Compound & Space group & Theory & Lowest ω$_{opt}$(Γ) (< 0 if imaginary) [cm⁻¹] \\
\hline
Ti2ZrTa2Si5 & R3m & PET-OMAD-S (machine-learned potential) & 81.44 \\